First-principles data

Crystal  Space group  Method  Bulk modulus B0 [GPa]
orthorhombic distrontium cuprate  #71  r2SCAN  108
rhombohedral ordered CdS0.2Se0.8  #160  Stillinger-Weber (force field)  55
Ca2PdAl3  R-3m  MACE-MPA-0 (machine-learned potential)  66
trigonal Rb3ClBr2  #164  PBEsol  15